Calculated properties

When Bi3Sb3SeTe8 (P1) is calculated with PBE+D3(BJ), the lattice constant a is 4.297 Å, the lattice constant b is 10.34 Å and the lattice constant c is 11.37 Å. We ran PBE on Si3Ge (P-4m2, #115) and found that its computed band gap is 0.38 eV.